Calculated properties

hydrogen-terminated Si(110) surface, reaction SiHCl3(g) + H* → SiHCl2* + HCl(g) (exchange with a surface group; the two bonds swap partners) at a surface Si atom, 1.25 nm² cell by r²SCAN+rVV10 → product-state bond length of the newly formed Si–Si bond 2.36 Å